r2SCAN ΔSCF on r2SCAN+rVV10 geometries run on uncovered (111) face of platinum, surface Pt atom (bonded to 9 Pt, and to W of the adsorbate; 0.1 Å above the adsorbate-free surface's top heavy atom; Pt-Pt 2.74 to 2.86 Å, Pt-adsorbate W 2.89 Å) beside the adsorbed product of the step W(CO)5* → W(CO)4* + CO* (earlier: W(CO)6 dissociates at its bond to CO), 0.94 nm⁻² coverage (remark: its lab check passed, but had no case like this; the program warned about the relaxation's electronic state; the product may have lower forms) finished: Pt 4f7/2 core-level binding energy (CLBE, Fermi-level reference, aligned to one measured peak) = 70.88 eV, Pt 4f7/2 chemical shift referenced to the substrate's own Pt 4f7/2 line = -0.18 eV, initial-state component of the Pt 4f7/2 binding energy shift with respect to the substrate line = -0.35 eV, final-state contribution to the Pt 4f7/2 core-level shift relative to the substrate peak = 0.17 eV